| Compound | Method | Unit cell dimension a [Å] | c-axis lattice parameter [Å] | lab value |
|---|---|---|---|---|
| hexagonal PtPb | DFT (PBE) | 4.383 | 5.557 | a = 4.26 Å (NiAs type) |